We ran r2SCAN meta-GGA on SrMoFeP2 (I-4m2) (spins up-up-down) (remark: doubtful) and found that its total energy with respect to the ferromagnetically initialised state is 16.95 meV per Fe atom.